First-principles data

Q: What does binary-encounter-Bethe (BEB) theory on Hartree-Fock orbitals with an ωB97M-V threshold give for gaseous SeH(NCO) (name: hydrido(isocyanato)selenium) (remark: not checked against measurements)?
A: The electron-impact ionization rate coefficient (Maxwellian electrons, kT = 2 eV) is 2.5e-16 m³/s, the electron-impact ionization rate coefficient (Maxwellian electrons, kT = 3 eV) is 1.8e-15 m³/s, the electron-impact ionization rate coefficient (Maxwellian electrons, kT = 5 eV) is 1.1e-14 m³/s and the electron-impact ionization rate coefficient (Maxwellian electrons, kT = 10 eV) is 5.5e-14 m³/s.

Task: estimate the rev-vdW-DF2 on r²SCAN+rVV10 geometries result for the reaction B-N + HF → B-F + H-N of one molecule with one B-N bond in H-containing amorphous SiBCN (8 at.% H, simulated as Si28B24N54C8H10) (representative scissile bond of 1.43 Å, attacked B center 3-fold coordinated by N, departing N 3-fold by B, angled 111° and 123° from that bond) (remark: the same calculation in r2SCAN+rVV10 missed its lab check on reaction energies; the glass is a bond-switching model; this glass's gap and easiest reactions may be those of defects; the attacked bond doesn't fully break).
Answer: reaction energy (from the free gas and the empty glass, negative if favourable) -0.03 eV